r2SCAN + defect scattering theory predicts that Ni replacing Cu (Ni_{Cu}) in CuAl (C2/m, No. 12) (Cu(4i) site with d_NN = 2.38 Å (to Al), cell angle β = 125°) (remark: not checked against measurements) has an isotropic average of the dilute-limit defect resistivity per at.% of 0.921 μΩ cm per at.%, a dρ_0,a/dc (c → 0) of 1.09 μΩ cm per at.%, a b-axis residual resistivity per atomic percent in the dilute limit of 0.777 μΩ cm per at.% and a dilute-limit defect resistivity per at.% for current along c of 0.830 μΩ cm per at.%.

LAK + defect scattering theory predicts that off-center O on Rh's site in RhSi (P213) (remark: not checked against measurements; only the initial slope, as a whole at.% may add far less) has a residual resistivity per atomic percent in the dilute limit of 385 μΩ cm per at.%.

LAK + defect scattering theory predicts that Hf on Mo's site in MoSi2 (I4/mmm) (remark: not checked against measurements; only the initial slope, as a whole at.% may add far less; may not be converged with the cell's size) has an isotropic average of the dilute-limit defect resistivity per at.% of 118 μΩ cm per at.%.

r2SCAN + defect scattering theory gives interstitial N in Nb (Im-3m) a residual resistivity per atomic percent in the dilute limit of 4.82 μΩ cm per at.%.

RPBE + defect scattering theory predicts that Co replacing Al (Co_{Al}) in RhAl (Pm-3m, No. 221) (remark: not checked against measurements; may not be converged with the cell's size; the functionals differ widely) has a residual resistivity per atomic percent in the dilute limit of 9.66 μΩ cm per at.%.

RPBE + defect scattering theory predicts that Cr replacing Ti (Cr_{Ti}) in TiSi2 (Fddd, No. 70) (a < b < c) (remark: not checked against measurements) has an isotropic average of the dilute-limit defect resistivity per at.% of 9.27 μΩ cm per at.%.

PBEsol + defect scattering theory gives Mo replacing Si (Mo_{Si}) in NiSi (Pnma, No. 62) (remark: not checked against measurements) an isotropic average of the dilute-limit defect resistivity per at.% of 49.0 μΩ cm per at.%.

PBEsol + defect scattering theory gives off-center H on Al's site in Al3Nb (I4/mmm, No. 139) (Al sublattice 4d, Strukturbericht D0_22) (remark: not checked against measurements; only the initial slope, as a whole at.% may add far less; may not be converged with the cell's size) an isotropic average of the dilute-limit defect resistivity per at.% of 76.9 μΩ cm per at.%.